Simulation summary

Calculations on CdPbTe2 (space group P4/mmm) with PET-OMAD-S (machine-learned potential) yield a ΔHf of -0.28 eV atom⁻¹.

With BLYP, we obtain for Li2CdGeS3Se (space group Cm) (remark: doubtful: it includes the strain energy of another functional's geometry) a ΔHf of -0.90 eV atom⁻¹.

Calculations on Cd8S5Se2Te (space group P3m1) with rMS-RPBEl (remark: doubtful: it includes the strain energy of another functional's geometry) yield a ΔHf of -0.52 eV atom⁻¹.

Calculations on Ga2Al2SbAs3 (space group P3m1) with MACE-MPA-0 (machine-learned potential) yield a ΔHf of -0.32 eV atom⁻¹.

With PBE+U, we obtain for V3InO7 (space group P2_1/m) a ΔHf of -2.30 eV atom⁻¹.

Calculations on Hf2Ta2SSe7 (space group P3m1) with HSE06+D3(BJ) (remark: doubtful: it includes the strain energy of another functional's geometry) yield a ΔHf of -1.20 eV atom⁻¹.

With HSE06+D3(BJ), we obtain for Ta2WMoSe8 (space group P-6m2) (remark: doubtful: it includes the strain energy of another functional's geometry) a ΔHf of -0.78 eV atom⁻¹.

With vdW-DF-cx, we obtain for CaLaIrAu (space group Amm2) a ΔHf of -0.65 eV atom⁻¹.

With HSE, we obtain for Li2UO3 (space group C2/m) (remark: doubtful: it includes the strain energy of another functional's geometry) a ΔHf of -2.69 eV atom⁻¹.

With MACE-MPA-0 (machine-learned potential), we obtain for InGaN2 (space group P-3m1) a ΔHf of 0.16 eV atom⁻¹.

Calculations on Ru4LiGaGe2 (space group P4/mmm) with r²SCAN (remark: doubtful) yield a ΔHf of -0.24 eV atom⁻¹.

With HSE, we obtain for Zr8V (space group I4/mmm) (remark: not the ground state; doubtful) a ΔHf of 0.21 eV atom⁻¹.

With HSE, we obtain for Ba2Ag3Se2Te2 (space group I4/mmm) (remark: doubtful: it includes the strain energy of another functional's geometry) a ΔHf of -0.87 eV atom⁻¹.

With MACE-MPA-0 (machine-learned potential), we obtain for Nb3Ru (space group P4/mmm) a ΔHf of -0.21 eV atom⁻¹.

With PET-OMat-S (machine-learned potential), we obtain for CoW3 (space group Fm-3m) a ΔHf of 0.23 eV atom⁻¹.

With r²SCAN, we obtain for Sc4PSeS2 (space group Imma) (ordering with Imma symmetry, 62% of pairs unlike) a ΔHf of -1.96 eV atom⁻¹.